{"formula": "Sc4FeRh3", "sg": "I4/mmm", "xc": "PET-OMat-S (machine-learned potential)", "elastic constant C44 [GPa]": 50.31, "Poisson's ratio (Hill average)": 0.298, "longitudinal speed of sound in a polycrystal [km/s]": 5.495, "transverse speed of sound in a polycrystal [km/s]": 2.946, "elastic Debye temperature [K]": 385.2}